Computed values

a-InZnO (In:Zn = 5:1), In atom (bonded to 5 O and 1 H; to 6 O without the defect; 2.06 Å from the defect) at an O vacancy with one H 3.4 Å away (charge -1; as H on metal; the missing O was bonded to 3 In and 1 Zn; the metals nearest to the vacant site are In at 1.7 Å, In at 2.0 Å, In at 2.4 Å, In at 2.5 Å and Zn at 3.7 Å) by DFT (r2SCAN) (remark: not checked against measurements; a learned potential made the glass; the structure isn't a minimum in HSE06; it may ionize in a larger cell; metals trap two of the electrons, and in HSE06 such forms are almost never as stable as charge +1; without the cell's charged background, about 0.2 eV higher per unit of positive charge; with the core hole its sign may differ) -> initial-state In 1s binding-energy shift (relative to its element's mean in the defect-free film) 0.20 eV, initial-state In 1s binding-energy shift (relative to the same atom without the defect) 0.28 eV
bare InP(110), band of the In-Cl stretch of Cl bonded to In (one mode per cell) at the reacting site after the step HfCl4 → HfCl3* + Cl*, cell covering 1.5 square nanometres by DFT (PBEsol) (remark: not checked against measurements; the product may have lower forms) -> infrared intensity (per cell, field normal to the surface) 3.8 km/mol
zinc-blende GaAs, iridium dopant on a gallium site (Ir_{Ga}), q = +2 by DFT (r2SCAN) (remark: such values missed their lab check, which had only other elements; one k-point can split like atoms by about 0.3 eV) -> initial-state Ga 2p binding-energy shift from the perfect crystal (mean over 11 atoms 4.0 Å from the defect's centre) 0.43 eV
otherwise H-covered 4H-SiC(11-20), reaction AlCl3(g) → AlCl2* + Cl* (dissociative adsorption; AlCl2 goes to the C atom and Cl to the Si atom) at two bonded surface atoms (bare Si and bare C), 1.07 nm² cell by HSE06-D3(BJ)//r2SCAN+rVV10 (remark: r2SCAN+rVV10 missed its lab check on barriers; a higher saddle may lie on the way; the saddle covers only a later part of the step; the saddle covers only part of the step) -> reverse barrier 0.07 eV
C (Fd-3m), Se on C's site, net spin 1 μB at charge +1 and 0 μB at charge 0 by DFT (r2SCAN) (remark: such values missed their lab check) -> relaxation energy (charge +1, from the geometry of charge 0) 0.37 eV, Huang Rhys factor (charge +1, from the geometry of charge 0) 7.4, effective phonon energy (charge +1, along the +1/0 configuration coordinate) 50 meV, relaxation energy (charge 0, from the geometry of charge +1) 0.34 eV, Huang Rhys factor (charge 0, from the geometry of charge +1) 6.5, effective phonon energy (charge 0, along the +1/0 configuration coordinate) 53 meV
Ge at the Σ13 symmetric tilt grain boundary of bcc Mo with boundary plane (510) and tilt axis [001], solute at the Mo site with the most free volume, 1 atom per 0.76 nm² by DFT (r2SCAN) (remark: this method missed its lab check) -> segregation energy from a substitutional site in bulk Mo (negative if bound) -0.05 eV
Mo–O bond cleavage in MoO₂(OH)-OMoO₂OH (a cluster model of MoO₃) by HF₂⁻ in aqueous solution, no extra explicit H2O, [etchant] = 1 M, pathway where the new group coordinates to the metal first by ωB97M-V/SMD//B3LYP-D4 (remark: this method missed its lab check; another path, with a much lower barrier, may be taken instead; the metal has fewer neighbors than in many solids, so may react far more easily than its film; the metal may hold too few waters; with so few waters the barrier may be far off; ωB97M-V's barriers on metals are below measured ones; forms with a further bridge, which can be much lower, were left out) -> gas-phase electronic part of the Gibbs energy barrier at 25 °C 2.0 kJ/mol, continuum solvation part of the Gibbs energy barrier at 25 °C 6.5 kJ/mol, zero-point part of the Gibbs energy barrier at 25 °C 0.6 kJ/mol, thermal enthalpy part of the Gibbs energy barrier at 25 °C -1.5 kJ/mol, entropic (-TΔS) part of the Gibbs energy barrier at 25 °C 3.7 kJ/mol
TiN(111) slab capped by a complete layer of NH in place of the next N plane, Ti atom (in F3Ti; bonded to 3 F, and to N of the surface) of the adsorbed product of the step N-H* + TiF4 → N-TiF3* + HF, coverage 1.08 × 10¹⁴ cm⁻² by RPBE ΔSCF on r2SCAN+rVV10 geometries (remark: its lab check passed, but had no case like this; an idealized termination; the product may have lower forms; less sure for a transition metal in a compound) -> core-level Ti 2p3/2 binding-energy shift (relative to the substrate's own line) 1.50 eV